Calculations on a Ga vacancy near the interface of pseudomorphic In0.5Ga0.5As on InP(001) (2.3 Å into the In0.5Ga0.5As from interface 1, at a site bonded to 4 As) with HSE (remark: one site in one model; one charge is only metastable; this method missed its lab check) yield a position of the vertical -2 → -3 level above the top of the valence band of In0.5Ga0.5As of 0.70 eV, a relaxation energy after the vertical transition from charge -2 to -3 of 0.14 eV, a position of the vertical -3 → -2 level above the top of the valence band of In0.5Ga0.5As of 0.45 eV, a relaxation energy after the vertical transition from charge -3 to -2 of 0.11 eV and a mass-weighted displacement ΔQ between charge states -2 and -3 of 2.5 amu^½ Å.
Calculations on the Ga_As defect near the Al2O3/In0.5Ga0.5As(001) interface with cation termination (site bound to 2 Ga and 2 In in In0.5Ga0.5As, 7.9 Å from interface 2, where its lower cation-terminated (001) face meets Al2O3) with HSE (remark: one site in one model; one charge is only metastable; this method missed its lab check) yield a position of the vertical +1 → 0 level above the top of the valence band of In0.5Ga0.5As of 0.18 eV, a relaxation energy after the vertical transition from charge +1 to 0 of 0.23 eV and a mass-weighted displacement ΔQ between charge states +1 and 0 of 5.3 amu^½ Å.